Calculations on the gas-phase dissociation GeF4(NMe3) → GeF4 + NMe3 with B2GP-PLYP-D3(BJ)//ωB97X-D3(BJ) (remark: not checked against measurements) yield a bond dissociation energy (BDE) at 0 K of 1.01 eV.
Calculations on the dissociation of gaseous IrCl(CO) into IrCl and CO with PBE0-D3(BJ)//ωB97X-D3(BJ) (remark: not checked against measurements) yield a bond dissociation energy (BDE) at 0 K of 2.84 eV.
Calculations on the gas-phase dissociation ZrCpBr3 → ZrCpBr2 + Br with B2GP-PLYP-D3(BJ)//ωB97X-D3(BJ) (remark: not checked against measurements) yield a bond dissociation energy (BDE) at 0 K of 4.18 eV.
Calculations on the gas-phase dissociation SnMe(OMe)2 → Sn(OMe)2 + CH3 with PBE0-D3(BJ)//ωB97X-D3(BJ) (remark: not checked against measurements) yield a bond dissociation energy (BDE) at 0 K of 0.82 eV.
With r²SCAN-D4//ωB97X-D3(BJ), we obtain for the gas-phase dissociation ScMe → Sc + CH3 (remark: not checked against measurements) a bond dissociation energy (BDE) at 0 K of 2.46 eV.
Calculations on the gas-phase dissociation GaMe2(NCO) → GaMe(NCO) + CH3 with PBE0-D3(BJ)//ωB97X-D3(BJ) (remark: not checked against measurements) yield a bond dissociation energy (BDE) at 0 K of 3.12 eV.
With CCSD(T)//ωB97X-D3(BJ), we obtain for the reaction SbCl(g) → Sb(g) + Cl(g) (remark: not checked against measurements) a bond dissociation energy (BDE) at 0 K of 2.98 eV.
With ωB97M-V//ωB97X-D3(BJ), we obtain for the gas-phase dissociation Si2HCl5 → SiCl3SiHCl + Cl (parent molecule: pentachlorodisilane) (remark: not checked against measurements) a bond dissociation energy (BDE) at 0 K of 4.65 eV.
Calculations on the gas-phase dissociation CF3C≡CH → CF3 + C2H (parent molecule: 3,3,3-trifluoropropyne) with CCSD(T)//ωB97X-D3(BJ) (remark: not checked against measurements) yield a bond dissociation energy (BDE) at 0 K of 5.35 eV.
With CCSD(T)//ωB97X-D3(BJ), we obtain for the gas-phase dissociation GaMe2(nPr) → GaMe2 + nPr (remark: not checked against measurements) a bond dissociation energy (BDE) at 0 K of 3.13 eV.
With B2GP-PLYP-D3(BJ)//ωB97X-D3(BJ), we obtain for the gas-phase dissociation AlMeI2 → AlMeI + I (remark: not checked against measurements) a bond dissociation energy (BDE) at 0 K of 3.53 eV.
Calculations on the gas-phase dissociation InCl2(dmae) → InCl2 + dmae (dmae: 2-dimethylaminoethoxo) with PBE0-D3(BJ)//ωB97X-D3(BJ) (remark: not checked against measurements) yield a bond dissociation energy (BDE) at 0 K of 3.70 eV.
Calculations on the gas-phase dissociation Rh(acac)(C2H4) → Rh(acac) + C2H4 (acac: acetylacetonato) with ωB97M-V//ωB97X-D3(BJ) (remark: not checked against measurements; a ground state's spin is unsure; spin-contaminated) yield a bond dissociation energy (BDE) at 0 K of 1.74 eV.
Calculations on the gas-phase dissociation InMe3(SMe2) → InMe3 + Me2S with B2GP-PLYP-D3(BJ)//ωB97X-D3(BJ) (remark: not checked against measurements) yield a bond dissociation energy (BDE) at 0 K of 0.61 eV.
Calculations on the vapor-phase elimination of atomic O from ReO$_3$ to give ReO$_2$ with r²SCAN-D4//ωB97X-D3(BJ) (remark: not checked against measurements) yield a bond dissociation energy (BDE) at 0 K of 6.81 eV.
With B2GP-PLYP-D3(BJ)//ωB97X-D3(BJ), we obtain for the gas-phase dissociation TaCl4(SMe) → TaCl3(SMe) + Cl (remark: not checked against measurements) a bond dissociation energy (BDE) at 0 K of 3.74 eV.
Calculations on the gas-phase dissociation Mn(MeCp)(CO)3 → Mn(MeCp)(CO)2 + CO with r²SCAN-D4//ωB97X-D3(BJ) (remark: not checked against measurements; the double hybrid and the other functionals disagree; a ground state's spin is unsure) yield a bond dissociation energy (BDE) at 0 K of 2.45 eV.
Calculations on the gas-phase dissociation PH2(tBu) → PH(tBu) + H with PBE0-D3(BJ)//ωB97X-D3(BJ) (remark: not checked against measurements) yield a bond dissociation energy (BDE) at 0 K of 3.32 eV.
With ωB97M-V//ωB97X-D3(BJ), we obtain for the gas-phase dissociation Zr(NH2)2(NMe2)2 → Zr(NH2)2(NMe2) + NMe2 (remark: not checked against measurements) a bond dissociation energy (BDE) at 0 K of 3.73 eV.
With B2GP-PLYP-D3(BJ)//ωB97X-D3(BJ), we obtain for the gas-phase dissociation AlH2(tBu) → AlH2 + tBu (remark: not checked against measurements) a bond dissociation energy (BDE) at 0 K of 2.86 eV.
With r²SCAN-D4//ωB97X-D3(BJ), we obtain for the vapor-phase elimination of atomic F from WF$_5$(NH$_2$) to give WF$_4$(NH$_2$) (remark: not checked against measurements) a bond dissociation energy (BDE) at 0 K of 4.74 eV.
With r²SCAN-D4//ωB97X-D3(BJ), we obtain for the gas-phase dissociation GeH3(iPr) → GeH2(iPr) + H (remark: not checked against measurements) a bond dissociation energy (BDE) at 0 K of 3.47 eV.
Calculations on the gas-phase dissociation CH2FBr → CH2F + Br with PBE0-D3(BJ)//ωB97X-D3(BJ) (remark: not checked against measurements) yield a bond dissociation energy (BDE) at 0 K of 2.91 eV.
Calculations on the gas-phase dissociation GaMe3(SMe2) → GaMe2(SMe2) + CH3 with PBE0-D3(BJ)//ωB97X-D3(BJ) (remark: not checked against measurements) yield a bond dissociation energy (BDE) at 0 K of 3.15 eV.
With r²SCAN-D4//ωB97X-D3(BJ), we obtain for the gas-phase dissociation SiCl3(NEt2) → SiCl2(NEt2) + Cl (remark: not checked against measurements) a bond dissociation energy (BDE) at 0 K of 4.60 eV.
With CCSD(T)//ωB97X-D3(BJ), we obtain for the vapor-phase elimination of atomic Br from InClBr$_2$ to give InClBr (remark: not checked against measurements) a bond dissociation energy (BDE) at 0 K of 3.17 eV.
Calculations on the loss of OH from W(OH)3 to give W(OH)2 in the gas phase with r²SCAN-D4//ωB97X-D3(BJ) (remark: not checked against measurements; a ground state's spin is unsure) yield a bond dissociation energy (BDE) at 0 K of 4.63 eV.
Calculations on the gas-phase dissociation SbFBr → SbBr + F with B2GP-PLYP-D3(BJ)//ωB97X-D3(BJ) (remark: not checked against measurements) yield a bond dissociation energy (BDE) at 0 K of 4.28 eV.
Calculations on the gas-phase dissociation SnHMe3 → SnMe3 + H with ωB97M-V//ωB97X-D3(BJ) (remark: not checked against measurements) yield a bond dissociation energy (BDE) at 0 K of 3.25 eV.
With r²SCAN-D4//ωB97X-D3(BJ), we obtain for the gas-phase dissociation SiMe(NEt2) → Si(NEt2) + CH3 (remark: not checked against measurements) a bond dissociation energy (BDE) at 0 K of 2.81 eV.
Calculations on the gas-phase dissociation Si(NMe2)2(OMe) → Si(NMe2)(OMe) + NMe2 with r²SCAN-D4//ωB97X-D3(BJ) (remark: not checked against measurements) yield a bond dissociation energy (BDE) at 0 K of 1.91 eV.
With ωB97M-V//ωB97X-D3(BJ), we obtain for the gas-phase dissociation FeCpH(CO) → FeH(CO) + Cp (remark: not checked against measurements) a bond dissociation energy (BDE) at 0 K of 3.13 eV.